We ran MS1 on Sr2AsPF2 (Pm) (remark: doubtful: it includes the strain energy of another functional's geometry) and found that its ΔE$_{mix}$ vs. Cmcm SrAsF and Cmcm SrPF is 8.358 meV atom⁻¹.